Calculated properties

r2SCAN+rVV10 gives one triplet O2 molecule in SiOCN glass (H atomic fraction 11%, model stoichiometry Si40O40N18C10H14) (at one cell's lowest site, centred 2.95 Å from the nearest atom of the undisturbed glass, closest contact O to H 2.54 Å, at rest) (remark: the glass is a bond-switching model; the search can miss sites where the gas takes an electron or reacts) a harmonic wavenumber of the guest with the glass held still (highest mode) of 1630 cm-1, a harmonic wavenumber of the guest with the glass held still (2nd highest mode) of 80 cm-1, a harmonic wavenumber of the guest with the glass held still (3rd highest mode) of 70 cm-1, a harmonic wavenumber of the guest with the glass held still (4th highest mode) of 60 cm-1 and a harmonic wavenumber of the guest with the glass held still (5th highest mode) of 40 cm-1. transition-state theory on ωB97M(2)//PBE0-D3(BJ) predicts that the gas-phase reaction PEt3 + HF → PEt2F + C2H6 (remark: not checked against measurements; the barrier from the reactants' complex may be much higher) has a log10 of the rate per molecule in s⁻¹ under 100 Pa of the co-reactant (200 °C) of -24.6, a log10 of the rate per molecule in s⁻¹ under 100 Pa of the co-reactant (300 °C) of -19.7 and a log10 of the rate per molecule in s⁻¹ under 100 Pa of the co-reactant (400 °C) of -16.3. r2SCAN with semicore states gives a Zn atom (bonded to 4 O at 1.97 to 2.02 Å) in amorphous In-Zn oxide (In:Zn = 1:1) (defect-free, quenched sample 2) (remark: such values missed their lab check; a learned potential made the glass; the sign means little, as η is near 1) a quadrupole coupling C_Q of ⁶⁷Zn of 21.7 MHz. DFT-r2SCAN predicts that a Ga atom (bonded to 4 O; 3.94 Å from the defect) at interstitial H (charge -1; as H on metal; nearest metals Zn at 1.6 Å, Zn at 1.7 Å, Zn at 2.9 Å, Zn at 3.1 Å and In at 3.3 Å) in a-InGaZnO4 (low density, 5.53 g/cc) (remark: such values missed their lab check; a learned potential made the glass; usually not the lowest form at this charge) has a quadrupole coupling C_Q of ⁷¹Ga of 34.0 MHz and a field-gradient asymmetry η of 0.47. r2SCAN + SOC gives RhP3 in Im-3 (r2SCAN structure) (remark: its Fermi surface is small, so slight doping could change this greatly) a mean Fermi velocity of 3.94 ×10⁵ m/s. LDA on rescaled PBEsol geometries gives the step edge parallel to [011] between (100) terraces of Rh in #225 (unreconstructed, one layer high, from the vicinal (3 -1 1) surface with terraces 4.0 Å wide) (remark: such dipoles came out smaller than the few measured ones) a step dipole moment per period (positive if it lowers the work function) of 0.094 D. PBEsol ΔSCF on r2SCAN+rVV10 geometries gives a Ti atom (bonded to 4 F, and to 2 O of the surface) of intact adsorbed TiF4 on amorphous SiO2 with 4.1 OH per nm² (coverage 0.69 per nm²) (remark: its lab check passed, but had no case like this; one small patch, and a learned potential made the glass; the surface is metastable, as it has a lower form; its calibration, in a metal, may not carry over; less sure, as electrons probably drifted into a level that the hole pulls down; less sure for a transition metal in a compound) a core-level Ti 2p3/2 binding energy (from the vacuum level of the adsorbate-free surface, calibrated to one measured line) of 465.00 eV. DFT-HSE06 gives tellurium replacing oxygen in monoclinic HfO2 (on the O site with 4 Hf neighbours at a mean 2.20 Å, net spin 0 μB at charge +6 and 1 μB at charge +5) (remark: it has rearranged away from the named sites; one charge is never the lowest (negative U); an unsure charge correction; the host also self-traps holes; such energies were too low in their lab check) a vertical photoionization energy (hole release from charge +6) of 3.48 eV. r2SCAN+rVV10 + SOC predicts that Pd on Mo's site in free-standing monolayer 2H-MoTe2 (remark: such values missed their lab check) has a transition level above valence band (+2/+1) of -0.54 eV, a transition level below conduction band (+2/+1) of 1.58 eV, a transition level relative to the vacuum level (+2/+1) of -5.49 eV, a transition level above valence band (+1/0) of 0.14 eV, a transition level below conduction band (+1/0) of 0.90 eV and a transition level relative to the vacuum level (+1/0) of -4.80 eV. DFT-r2SCAN predicts that Ru replacing Al at the coincidence heterointerface of RuAl(110) and the Si-terminated (111) face of 3C-SiC (one antisite atom per 1.64 nm², matched at 13:20 surface cells, rotated by 16.1°, SiC strained by 0.8% and -1.3%) (remark: this method missed its lab check; an idealized interface, with no sites tried inside the SiC; the host has moments that may be an artifact) has a Rice-Wang change in the work of separation per antisite atom (negative if embrittling) (antisite atom on the RuAl fracture surface) of 0.45 eV and a change in the work of separation per area (antisite atom on the RuAl fracture surface) of 0.04 J/m². PBEsol ΔSCF on r2SCAN+rVV10 geometries predicts that a surface Ru atom (bonded to 9 Ru, and to 2 O of the adsorbate; 1.3 Å below the adsorbate-free surface's top heavy atom) beside intact adsorbed RuO4 on (2×2)-O/Ru(0001) (0.25 ML, hcp hollow) (coverage 0.99 per nm²) (remark: its lab check passed, but had no case like this; partly dissociated, with a bond stretched by over 18%; at best metastable, as a reacted form is lower) has a core-level Ru 3d5/2 binding energy (from the Fermi level, calibrated to one measured line) of 279.88 eV and a core-level Ru 3d5/2 binding-energy shift (relative to the substrate's own line) of -0.11 eV. ωB97M-V/SMD//B3LYP-D4 predicts that the second intermediate in the aqueous cleavage of the Si-N bond of Si(NHSiH3)2(OH)-NHSiH3 (a cluster model of silicon nitride) by OH⁻ with N(CH3)4⁺ (3 further explicit waters, etchant at 1 mol/L, its parts already together, associative path; at this point: adduct) has a Si-N Wiberg bond order (bond to the leaving group) of 0.40, an intrinsic atomic orbital charge on the central Si of 1.74 e and an intrinsic atomic orbital charge on the leaving N of -0.95 e. DFT-r2SCAN gives an extra O atom in amorphous Mo2C (mean over cells, without zero-point energy) (remark: not checked against measurements; for H in metallic glasses such barriers are mostly above the measured ones; a learned potential made the glass) an activation energy of permeation (per atom, from triplet O2 gas) of -0.17 eV and an activation energy of diffusion of 2.39 eV. PBE0-D3(BJ)//ωB97X-D3(BJ) gives the gas-phase dissociative electron attachment e⁻ + PF2Cl → PF2 + Cl⁻ (remark: not checked against measurements) a thermochemical threshold energy at 0 K of 0.13 eV. PBEsol on r2SCAN geometries predicts that an extra Ni atom in amorphous SiO2 (charge 0, mean over cells' lowest sites) (remark: not checked against measurements; a learned potential made the glass; this method may prefer other sites) has a solution energy (against bulk Ni) of 3.37 eV and a solution energy (against a free Ni atom) of -2.09 eV. DFT-HSE06 predicts that bismuth replacing aluminum in alpha-Al2O3 (in its lowest form at each charge) (remark: not checked against measurements) has a lowest principal value of the elastic dipole (positive if it expands the crystal) (charge +2, Fermi level at the valence band top) of 17.1 eV, a middle principal value of the elastic dipole (positive if it expands the crystal) (charge +2, Fermi level at the valence band top) of 17.1 eV and a highest principal value of the elastic dipole (positive if it expands the crystal) (charge +2, Fermi level at the valence band top) of 30.1 eV. r2SCAN+rVV10 gives N-adsorbed Cu(111) (θ = 6.1 N/nm², initially adsorbate-free surface) (0.66 nm² cell) (remark: a rebuilt layer, which a real surface needn't reach; from a provisional projection) a mean ICOHP of the intact back bonds to Cu before the modification (surface Cu bonded to 1 N of the added atoms) of -0.84 eV and a mean ICOHP of the intact back bonds to Cu after the modification (surface Cu bonded to 1 N of the added atoms) of -0.78 eV. r2SCAN+rVV10 predicts that a Pca2_1 Hf0.5Zr0.5O2 (100) slab in vacuum (6 cation layers) (polar axis c, Hf and Zr in alternate planes, with 2 H2O taken up on each face per 26 Å² cell) (remark: not checked against measurements; sensitive to the arrangement of H; the k-mesh can miss a band edge) has an ionisation energy (polarization's positive face) of 6.11 eV, an ionisation energy (polarization's negative face) of 6.03 eV, an electron affinity (polarization's positive face) of 1.60 eV, an electron affinity (polarization's negative face) of 1.52 eV and a computed band gap (counting any surface states) of 4.5 eV. ωB97M-V with measured sublimation enthalpies and rev-vdW-DF2's formation energy of the solid gives the reaction WOCl4(g) + 5 SiH2I2(g) → WSi2(s) + 2 SiCl2(g) + SiO(g) + 10 HI(g) (remark: this method missed its lab check) a reaction enthalpy at 298 K of 6.17 eV. PBEsol + dilute-defect thermodynamics predicts that interstitial Si in Ni2Si in Pnma (Si-Si dumbbell on Si's site, oriented about ⟨201⟩) (remark: not checked against measurements) has an effective (Arrhenius) formation energy at 300 °C (stoichiometric crystal) of 4.78 eV, an effective (Arrhenius) formation energy at 300 °C (0.2 at.% excess Ni) of 5.39 eV and an effective (Arrhenius) formation energy at 300 °C (0.2 at.% excess Si) of 3.19 eV. scalar-relativistic Hartree-Fock predicts that an isolated pair of neutral Be and S atoms (lowest electronic state found, head-on collision, by centre-of-mass energy) (remark: not checked against measurements) has a distance of closest approach (at 1 eV) of 1.397 Å, a distance of closest approach (at 3 eV) of 1.318 Å, a distance of closest approach (at 10 eV) of 1.161 Å, a distance of closest approach (at 30 eV) of 0.939 Å, a distance of closest approach (at 100 eV) of 0.638 Å and a distance of closest approach (at 300 eV) of 0.4343 Å. ωB97M-V/C-PCM//B3LYP-D4 predicts that the oxidation of the Si–Si bond in the silicon cluster model SiH(SiH3)(OH)–SiH3 by aqueous peracetic acid (3 further explicit waters, etchant at 1 mol/L, multistep oxidation) (remark: this method missed its lab check; in ωB97M-V/SMD it lies below a neighboring minimum, so is no barrier from that side) has a Gibbs energy of the first transition state relative to the separated reactants (Si-O forms and 2 H transfers, 25 °C) of 83.2 kJ/mol. optB88-vdW//PBE0-D3(BJ) gives the gas-phase reaction Ti(N(CH3)2)2Cl2 → Ti(CH3NCH2)(N(CH3)2)Cl2 + H (remark: not checked against measurements) a reaction enthalpy at 298 K of 339.2 kJ/mol. PBE0-D3(BJ)//ωB97X-D3(BJ) predicts that dissociative electron ionisation of isolated In(NH3) (products: In⁺, NH3, 2 e⁻) (remark: not checked against measurements) has a thermochemical threshold energy at 0 K of 6.12 eV. r2SCAN+rVV10 predicts that the etch step (*Si)(*SiH)2SiF + H2O(g) → (*Si)(*SiH)SiF(OH) + *SiH2 (H2O breaking the Si-Si chain bond) on Si(110), with one H on each top Si atom (1.25 nm² cell) (remark: this method missed its lab check on barriers) has an activation barrier (from the adsorbed state) of 1.82 eV, a transition-state energy (relative to the separated reactants) of 1.59 eV and a reverse barrier of 1.63 eV. B3LYP-D4/C-PCM with no outer waters gives aqueous-phase [Cu(C5H5N)(H2O)4]2+ (square pyramidal, doublet, ligand bound by 1 ring N; ligand, in any protonation state: pyridine) a highest harmonic wavenumber of 3831 cm-1. DFT-r2SCAN gives hexagonal close-packed ruthenium (10-11) with a thin melt-quenched RuO2 cap layer (layer of 43 atoms per nm², mean of 2 samples, cut with its top layer 0.34 Å above the next, 105 Å² surface cell) (remark: not checked against measurements; a learned potential made the layer) a fraction of reflected electrons that keep their in-plane wavevector of 0.29 and a fraction of electrons reflected into another band of 0.64. ωB97M-V/C-PCM//B3LYP-D4 gives OH⁻-induced splitting of In(OH)2(H2O)-PH2 (InP model cluster) at its In–P bond under aqueous conditions (3 further explicit waters, etchant at 1 mol/L, an alternative to the lowest path found, hydrolysis) (remark: this method missed its lab check; the metal has fewer neighbors than in many solids, so may react far more easily than its film; the metal may hold too few waters; ωB97M-V's barriers on metals are below measured ones) a Gibbs energy barrier at 25 °C (largest rise from the reactants or any minimum reached first) of 136.7 kJ/mol. DFT-r2SCAN gives NiAl in Pm-3m (in compression along [111], other stresses relaxed) (remark: past the first instability in r2SCAN) a true compressive stress (at 12% compressive strain) of 68.2 GPa, a true compressive stress (at 14% compressive strain) of 87.4 GPa, a true compressive stress (at 16% compressive strain) of 109.4 GPa, a true compressive stress (at 18% compressive strain) of 134.4 GPa, a true compressive stress (at 20% compressive strain) of 163.2 GPa and a true compressive stress (at 22% compressive strain) of 196.5 GPa. optB88-vdW//rev-vdW-DF2 predicts that the reaction Al(CH3CH(CH2)CH3)2(CH3CH(CH3)O)* → Al(CH3CH(CH2)CH3)(CH3CH(CH3)O)* + CH3CH(CH2)CH3* on Al-terminated Al3Ti(110) (remark: this method puts whole depositions too far uphill) has a reaction energy (each species adsorbed separately) of -0.19 eV. LAK on r2SCAN geometries predicts that an O atom (bonded to 1 In and 2 Ga; 2.45 Å from the defect) at an O vacancy (charge +2; the missing O was bonded to 2 In and 1 Ga; nearest metals Ga at 2.0 Å, Ga at 2.4 Å, In at 2.4 Å, In at 3.0 Å and Ga at 3.0 Å) in In-Ga-Zn oxide (amorphous, 1:3:2 metal atomic ratio) (remark: such values missed their lab check; a learned potential made the glass; includes a lasting rearrangement of the glass) has a quadrupole coupling C_Q of ¹⁷O of 5.01 MHz. ωB97X-D3(BJ) predicts that the gas-phase reaction RuO4 + SiH3NHSiH3 → RuO3(N(SiH3)2)(OH) (second reactant: a molecular model of an imide bridge; surface modeled: silicon nitride) (remark: spin-contaminated) has an activation entropy at 298 K and 1 bar (from separated reactants, singlet path) of -175.2 J/(mol K) and a zero-point contribution to the activation enthalpy (from separated reactants, singlet path) of -8.4 kJ/mol.